Within PBEsol, the polar Pca2₁ phase of ZrO₂ with 18.8 cat.% Tb and compensating vacancies on 4.69% of O sites (0 GPa, Zr₂₆Tb₆O₆₁ quasirandom supercell, single configuration, single domain, 1-axis on the long axis, 3-axis on the polarization vector as defined from cubic fluorite) (remark: not checked against measurements; the polar phase is strongly distorted; a more distorted form of the stress-free polar phase is lower) is found to have an elastic constant C11 of 300 GPa, an elastic constant C22 of 360 GPa, an elastic constant C33 of 360 GPa, an elastic constant C23 of 129 GPa, an elastic constant C13 of 102 GPa and an elastic constant C12 of 124 GPa.